Crystal & Symmetry & Functional & Remark & Result \\
\hline
Ba$_2$PdPtH$_8$ & C2/m & vdW-DF-cx & - & hole mass (harmonic mean over directions) 0.548 m_e \\
Mg2HgZnTe2Se2 & Pmm2 & r2SCAN+D3(BJ) & - & hole mass (harmonic mean over directions) 0.344 m_e \\
CsCdP & P4/nmm & PBEsol & - & hole mass (harmonic mean over directions) 0.475 m_e; shear modulus (Hill average) 16.28 GPa; Young's modulus (Hill average) 39.27 GPa; elastic constant C11 62.96 GPa; elastic constant C12 11.31 GPa \\
AlSc2Ga2N5 & R-3m & r2SCAN & - & hole mass (harmonic mean over directions) 0.659 m_e \\
Mg$_2$Y$_2$Cu$_2$AsP$_3$ & Cm & HSE06 & - & hole mass (harmonic mean over directions) 0.285 m_e; energy of mixing from MgYCuP2 and MgYCuAs2 in the P3m1 structure 8.073 meV/atom \\
RbLiTeI6 & P312 & PBEsol & doubtful & hole mass (harmonic mean over directions) 1.356 m_e \\
PbZn$_2$HgSe$_2$Te$_2$ & Cm & r2SCAN & - & hole mass (harmonic mean over directions) 0.766 m_e; shear modulus (Hill average) 11.47 GPa; Young's modulus (Hill average) 30.47 GPa; Poisson's ratio (Hill average) 0.329; longitudinal speed of sound in a polycrystal 2.608 km/s \\
SrCa$_3$S$_4$ & P4/mmm & vdW-DF & - & hole mass (harmonic mean over directions) 0.537 m_e \\
GaAlSb$_2$ & C2/m & HLE16 & - & hole mass (harmonic mean over directions) 0.266 m_e \\
SrY$_2$O$_4$ & Fd$\bar{3}$m & BLYP & - & hole mass (harmonic mean over directions) 1.549 m_e \\
TiAg2BeSe4 & I-42m & MGGAC & - & hole mass (harmonic mean over directions) 1.987 m_e \\
Hf$_2$ZrS$_4$Se$_2$ & P3m1 & rVV10 & - & hole mass (harmonic mean over directions) 0.317 m_e; shear modulus (Hill average) 24.18 GPa; Young's modulus (Hill average) 59.89 GPa; elastic constant C11 127.0 GPa; elastic constant C12 26.51 GPa \\